Computed values

crystal & space group & system & measured & functional & remark & result \\
\hline
low-density amorphous structure of InGaZnO$_{4}$ at 5.53 grams per cubic centimetre & - & O atom (bonded to 2 In, 1 Ga and 1 Zn; 3.69 Å from the defect) at an O vacancy (charge +2; the missing O was bonded to 1 In, 1 Ga and 2 Zn; nearest metals Ga at 2.4 Å, In at 2.5 Å, Zn at 2.5 Å, Zn at 2.8 Å and Ga at 3.2 Å) & - & r2SCAN & not checked against measurements; a learned potential made the glass; without the cell's charged background, about 0.2 eV higher per unit of positive charge; with the core hole its sign may differ & O 1s binding energy shift without final-state effects, relative to the O average in the defect-free film 0.63 eV; ΔE$_{B}$(O 1s, initial state) with respect to the same site in the defect-free cell 0.20 eV \\
cubic titanium mononitride & Fm$\bar{3}$m & Li in solid solution, rich limits set by the pure elements or spontaneous vacancies, ignoring other compounds & - & RPBE on r2SCAN geometries & the same calculation in r2SCAN missed its lab check & Q (V_Ti mechanism, equilibrium, Ti-rich, from the most stable site) 4.86 eV; N-rich equilibrium activation enthalpy of diffusion via V_Ti, with its most stable site as the zero of energy 3.09 eV \\
monoclinic ZrO$_{2}$ (P21/c) & - & stress-free & - & HSE06 & - & computed band gap 5.30 eV \\
free-standing HfO$_{2}$ slab (parent phase: polar orthorhombic Pca21, orientation: (101), cation layers: 8) & - & polar axis c, with 3 H2O taken up on each face per 36 Å² cell & - & LDA on r2SCAN+rVV10 geometries & not checked against measurements & energy of the parent bulk crystal relative to the bulk monoclinic (P21/c) phase 48.6 meV per cation \\
3C-silicon carbide & - & phosphorus interstitial & - & r2SCAN with HSE06 band edges & a lower state may be missing; the guest may have taken a host atom's site & maximum stable charge state, q$_{max}$ 5 e \\
gaseous HfCl2(NMe2)⁻ & - & anion of: dichloro(dimethylamido)hafnium & - & ωB97M-V//ωB97X-D3(BJ) & - & spin multiplicity of the ground state 1 \\
formation of [Sn(C$_{3}$H$_{4}$N$_{2}$)(OH)(H$_{2}$O)]⁺(aq) from [Sn(C$_{3}$H$_{4}$N$_{2}$)(H$_{2}$O)$_{3}$]²⁺(aq) with release of H⁺ and H$_{2}$O into solution & - & ligand, in any protonation state: imidazole & - & ωB97M-V/SMD//B3LYP-D4 with 12 explicit outer waters plus a DLPNO-CCSD(T) correction found without them & the same calculation in ωB97M-V/SMD missed its lab check; the method's mean absolute error on like measurements is 1.9 log units & acid ionization constant (pK_a) at 25 °C -1.2 \\
monoclinic gallium(III) oxide & - & pair made of a fluorine-on-oxygen substitution and a hydrogen interstitial, in its lowest form at each charge & - & r2SCAN & not checked against measurements & defect relaxation volume for q = 0 7.0 Å3; strain derivative of the formation energy in charge state 0 under tensile biaxial strain in the (001) plane -39 meV/%; strain coefficient of the formation energy for uniaxial stress along [100], tension positive, charge state q = 0 -30 meV/% \\
Pd(111) substrate with a pseudomorphic Ir coating & - & - & - & rev-vdW-DF2 & the same calculation in r2SCAN+rVV10 missed its lab check on wetting & energy change per atom on transferring metal from its unstrained bulk to monolayer 1 (negative when it wets) 0.61 eV; formation energy per atom of monolayer 2 relative to the unstrained bulk metal -0.08 eV; formation energy per atom of monolayer 3 relative to the unstrained bulk metal -0.05 eV; Δγ = (E$_{ML}$/sub − E$_{sub}$ − N E$_{bulk}$)/A 1.48 J/m^2; monolayer binding energy per adatom, relative to atoms in vacuum, for the first ML (> 0 if bound) 7.09 eV; subsurface burial energy of the first monolayer, per atom (negative if burial is favored) -0.37 eV \\
amorphous In-Ga-Zn oxide (In:Ga:Zn = 1:2:1) & - & O atom (bonded to 2 Ga and 1 Zn; 2.96 Å from the defect) at an O vacancy holding one H (charge +1; as H on metal; the missing O was bonded to 3 Ga; nearest metals Ga at 1.9 Å, Ga at 2.3 Å, Ga at 2.3 Å, Zn at 2.5 Å and Ga at 3.4 Å) & - & LAK on r2SCAN geometries & such values missed their lab check; a learned potential made the glass & ¹⁷O NMR quadrupolar coupling parameter C_Q 2.31 MHz \\
(310) cubic tungsten surface & Im$\bar{3}$m & unreconstructed, vicinal to (110) & W (Im-3m): mean surface energy 3 J/m² & LDA on rescaled PBEsol geometries & not checked against measurements & γ$_{surf}$ 4.18 J/m^2 \\
a-InGaO (In:Ga = 1:1) & - & O atom (neighbours Ga at 1.85 Å (which has 4 O), Ga at 1.91 Å (4 O), Ga at 1.91 Å (4 O)), defect-free, quenched sample 2, 1 eV broadening, energy scale calibrated to ZnO's measured peak & - & r2SCAN with half a core hole & not checked against measurements; a learned potential made the glass & X-ray absorption cross-section σ at O K-edge peak 1 of 2 1.54 Mb; O K-edge absorption cross section at the 2nd of 2 peaks 0.51 Mb \\
SiF$_{2}$ on the Si-terminated C49-TiSi$_{2}$(021) surface (a < c < b) & - & - & - & detailed balance with unit sticking on r2SCAN+rVV10//rev-vdW-DF2 & the same calculation in rev-vdW-DF2 missed its lab check on binding energies & log10 of the thermal desorption rate constant k$_{des}$ in s⁻¹ at 200 °C -7.7; log10 of the thermal desorption rate constant k$_{des}$ in s⁻¹ at 300 °C -3.4; log10 of the thermal desorption rate constant k$_{des}$ in s⁻¹ at 400 °C -0.5 \\
amorphous Si3N4 with 4.3 NH2 and 4.3 NH per nm², carrying the product of Ru(tmm)(CO)3 → Ru(tmm)(CO)2* + CO & - & reaction Ru(tmm)(CO)2* + H2 → Ru(tmm)(CO)2(H2) (which leaves the surface), 1.16 nm² cell & - & ωB97M-V//r2SCAN+rVV10 & not checked against measurements; its edge-sharing tetrahedra may be unusually reactive; one patch of a glass that a learned potential made; the slab has a lower form & reaction energy from the separated reactants to the adsorbed products 0.11 eV; net reaction energy with reactants and products at infinite separation 0.84 eV; desorption energy of the gaseous by-product 0.74 eV \\
MoN(CO)$_{2}$* → MoN(CO)* + CO* on Mo(110) & - & - & - & RPBE//rev-vdW-DF2 & - & energy barrier for the surface reaction from the adsorbed initial state 0.30 eV \\
reaction RuCp2* + H* → Ru(Cp)* + CpH* on Ru(0001) precovered with 7.5 H per nm² & - & 1.59 nm² cell & - & harmonic transition-state theory on r2SCAN+rVV10//rev-vdW-DF2 & the same calculation in rev-vdW-DF2 missed its lab check on clean surfaces' barriers; the path may rise further; only an estimate, as no saddle converged; may be too fast, as any rise to the separated fragments isn't counted & log10 of the forward reaction rate per site in s⁻¹ at unit coverages and 200 °C -8.7; log10 of the forward reaction rate per site in s⁻¹ at unit coverages and 300 °C -5.0; log10 of the forward reaction rate per site in s⁻¹ at unit coverages and 400 °C -2.3 \\